{"formula": "KLiMn(CO3)(PO4)", "sg": "P21", "xc": "r2SCAN+U", "3p orbital population per K atom (occupied states)": 6.0, "occupied K 3p band center relative to the valence band maximum [eV]": -11.62, "3d orbital population per Mn atom (occupied states)": 4.9, "occupied Mn 3d band center relative to the valence band maximum [eV]": -3.23, "2p orbital population per C atom (occupied states)": 1.4, "occupied C 2p band center relative to the valence band maximum [eV]": -5.93}
{"formula": "BaK₈Te₆", "sg": "I4̄2m", "xc": "r2SCAN+rVV10", "3p orbital population per K atom (occupied states)": 6.0, "occupied K 3p band centre relative to E_F [eV]": -13.86, "5p orbital population per Ba atom (occupied states)": 6.0, "occupied Ba 5p band centre relative to E_F [eV]": -12.74, "5s orbital population per Te atom (occupied states)": 1.8, "occupied Te 5s band centre relative to E_F [eV]": -9.37}
{"formula": "elpasolite UNaCs₂Cl₆", "xc": "r2SCAN+U", "5p orbital population per Cs atom (occupied states)": 6.0, "occupied Cs 5p band center relative to the valence band maximum [eV]": -9.32, "6d orbital population per U atom (occupied states)": 1.7, "5f orbital population per U atom (occupied states)": 3.3, "occupied U 5f band center relative to the valence band maximum [eV]": -0.13, "3p orbital population per Cl atom (occupied states)": 5.6}
{"formula": "SnAuMg₂La", "sg": "I4mm", "xc": "r2SCAN", "5s orbital population per Sn atom (occupied states)": 1.5, "occupied Sn 5s band centre relative to E_F [eV]": -7.43, "5p orbital population per Sn atom (occupied states)": 3.7, "occupied Sn 5p band centre relative to E_F [eV]": -2.05}
{"formula": "RbZn₂BO₃Cl₂", "sg": "R32", "xc": "r2SCAN", "4p orbital population per Rb atom (occupied states)": 6.0, "occupied Rb 4p band center relative to the valence band maximum [eV]": -8.80, "3d orbital population per Zn atom (occupied states)": 10, "occupied Zn 3d band center relative to the valence band maximum [eV]": -4.13, "2p orbital population per B atom (occupied states)": 1.0, "occupied B 2p band center relative to the valence band maximum [eV]": -4.40}
{"formula": "Pd₅NiAs", "sg": "P4/mmm", "xc": "r2SCAN", "4p orbital population per As atom (occupied states)": 3.4, "occupied As 4p band centre relative to E_F [eV]": -4.97}
{"formula": "Bi₂ZnLa", "sg": "P4/nmm", "xc": "r2SCAN+rVV10", "5d orbital population per La atom (occupied states)": 2.2, "4f orbital population per La atom (occupied states)": 0.2, "occupied La 4f band centre relative to E_F [eV]": -1.57, "3d orbital population per Zn atom (occupied states)": 10, "occupied Zn 3d band centre relative to E_F [eV]": -8.19, "6s orbital population per Bi atom (occupied states)": 1.7}
{"formula": "ZrSc₂La", "sg": "Pmmm", "xc": "r2SCAN", "4d orbital population per Zr atom (occupied states)": 3.2, "occupied Zr 4d band centre relative to E_F [eV]": -1.01}
{"formula": "α-indium(III) iodate", "xc": "r2SCAN", "5s orbital population per In atom (occupied states)": 0.5, "occupied In 5s band center relative to the valence band maximum [eV]": -5.35, "5p orbital population per In atom (occupied states)": 0.7, "occupied In 5p band center relative to the valence band maximum [eV]": -3.85, "5p orbital population per I atom (occupied states)": 2.2, "occupied I 5p band center relative to the valence band maximum [eV]": -4.65}
{"formula": "SnGe2Se3", "sg": "P3m1", "xc": "r2SCAN+rVV10", "4p orbital population per Se atom (occupied states)": 4.4, "occupied Se 4p band center relative to the valence band maximum [eV]": -3.58}
{"formula": "Ni7SnAs2", "sg": "I4/mmm", "xc": "r2SCAN", "3d orbital population per Ni atom (occupied states)": 8.9, "occupied Ni 3d band centre relative to E_F [eV]": -2.09, "5s orbital population per Sn atom (occupied states)": 1.4, "occupied Sn 5s band centre relative to E_F [eV]": -8.92, "5p orbital population per Sn atom (occupied states)": 3.1, "occupied Sn 5p band centre relative to E_F [eV]": -4.50}
{"formula": "Au₂Cs₄HBr", "sg": "P2/m", "xc": "r2SCAN+rVV10", "5p orbital population per Cs atom (occupied states)": 6.0, "occupied Cs 5p band center relative to the valence band maximum [eV]": -8.25, "5d orbital population per Au atom (occupied states)": 10, "occupied Au 5d band center relative to the valence band maximum [eV]": -1.96, "1s orbital population per H atom (occupied states)": 1.6, "occupied H 1s band center relative to the valence band maximum [eV]": -0.22}
{"formula": "NpGa₂PbCl₈", "sg": "P2/m", "xc": "r2SCAN+rVV10", "6s orbital population per Pb atom (occupied states)": 2.0, "occupied Pb 6s band center relative to the valence band maximum [eV]": -6.87, "6p orbital population per Pb atom (occupied states)": 1.2, "4s orbital population per Ga atom (occupied states)": 1.9, "occupied Ga 4s band center relative to the valence band maximum [eV]": -2.53, "4p orbital population per Ga atom (occupied states)": 0.8}
{"formula": "Mn₅CrP₆O₂₄", "sg": "P1", "xc": "r2SCAN+U", "3d orbital population per Mn atom (occupied states)": 4.9, "occupied Mn 3d band center relative to the valence band maximum [eV]": -3.68, "3d orbital population per Cr atom (occupied states)": 4.0, "occupied Cr 3d band center relative to the valence band maximum [eV]": -2.42, "3p orbital population per P atom (occupied states)": 1.0, "occupied P 3p band center relative to the valence band maximum [eV]": -6.04}
{"formula": "Sn₁₂Co₄Ba", "sg": "Im3̄", "xc": "r2SCAN", "5p orbital population per Sn atom (occupied states)": 2.6, "occupied Sn 5p band centre relative to E_F [eV]": -2.70}
{"formula": "Ta₃Se₄", "sg": "C2/m", "xc": "r2SCAN", "5d orbital population per Ta atom (occupied states)": 4.0, "occupied Ta 5d band centre relative to E_F [eV]": -2.92, "4p orbital population per Se atom (occupied states)": 4.4, "occupied Se 4p band centre relative to E_F [eV]": -4.54}